DFT results

| Crystal | Symmetry | Case | Theory | Remark | Result |
|---|---|---|---|---|---|
| Pd₅Cu₄ | No. 139 | - | DFT (PBEsol) | without LO-TO splitting | top optical phonon 225 cm-1 |
| RbLiH₂Br₂Cl₂ | No. 5 | uniaxial ε_[010] = +2.4%, ε_⊥ = 0 | DFT-LDA | - | mean electron mass 0.39 m_e |
| LiSeAsS | No. 8 | under biaxial strain of +1% in the (100) plane, other dimensions fixed | DFT (PBEsol) | - | onset of strong absorption (10 per μm) 0.625 eV; reflectance at 589 nm 50.93 %; refractive index at 589 nm 2.547; extinction coefficient at 589 nm 2.860; refractive index at 193 nm 2.066; extinction coefficient at 193 nm 1.783 |
| Hg2GeTe4 | I-4 | -3% biaxial strain in the (100) plane | HSE06 hybrid DFT | - | lattice constant c 11.98 Å; density 7.202 g/cm³; mean distance to the nearest neighbour 2.667 Å; shortest distance from Te to its first shell of neighbours 2.595 Å; longest distance from Te to its first shell of neighbours 2.859 Å; strain normal to the (100) plane 2.947 % |
| Ti₂Pt₃S₄Se₆ | No. 156 | under 8 GPa | rev-vdW-DF2 | - | volume 18 Å³/atom |
| L21 TiCo₂Sn | - | (110) in-plane biaxial strain of +3% | MACE-MPA-0 (machine-learned potential) | - | energy relative to the unstrained cell 19.30 meV/atom; mean in-plane stress, positive in tension 6.958 GPa |
| Co₂LiSi | No. 225 | same cell size and shape as Co₂FeSi | BEEF-vdW | - | bulk modulus 114 GPa |
| NaBrF | No. 139 | - | DFT (PBEsol) | - | theoretical smallest direct gap 1.116 eV |